At the r²SCAN+rVV10 level, rhombohedral CsGeCl3 (space group R3m) shows a calculated energy gap of 4.67 eV. According to hybrid DFT (HSE06), BaBiO2Br (space group C2/m) has a calculated energy gap of 4.45 eV. According to DFT (r2SCAN), trigonal IrBS3 (space group P-31m) has a calculated energy gap of 0.00 eV. According to r²SCAN+rVV10, monoclinic TaBr2F2 (space group Pc) has a calculated energy gap of 0.92 eV. According to r²SCAN+rVV10, orthorhombic Gd2TeSe2 (space group Immm) has a calculated energy gap of 1.70 eV. At the DFT (r2SCAN) level, orthorhombic W2OsB2 (space group Cmmm) (non-spin-polarized) shows a calculated energy gap of 0.00 eV. According to DFT (r2SCAN), tetragonal ScMgPt2 (space group P4/mmm) has a calculated energy gap of 0.00 eV. According to DD-RSH-CAM with spin-orbit coupling, hexagonal Na6BiH2Br (space group P63/mmc) has a calculated energy gap of 2.48 eV. According to hybrid DFT (HSE06), monoclinic Tl2Ag2HfSe4 (space group C2/m) has a calculated energy gap of 0.97 eV. At the hybrid DFT (HSE06) level, MgF2 (space group C2/m) shows a calculated energy gap of 8.97 eV. Measurements on MgF2 (P42/mnm) find an optical gap of 11.8 eV (single crystal). According to DFT (PBE), tetragonal AuUSe (space group I4/mmm) has a calculated energy gap of 0.00 eV. According to hybrid DFT (HSE06), AgMgF3 (space group R-3) has a calculated energy gap of 3.98 eV.